First-principles data

solid Mo(C5H5)(CF3)(CO)3 (CF3 has SMILES F[C-](F)F), molecular crystal, space group P1, 1 formula unit per primitive cell by rev-vdW-DF2 → Mo-C bond length (avg.) 2.221 angstrom, intermolecular d_min(F···H) 2.39 angstrom, intermolecular d_min(F···C) 2.96 angstrom, intermolecular d_min(O···H) 2.52 angstrom, intermolecular d_min(Mo···O) 4.20 angstrom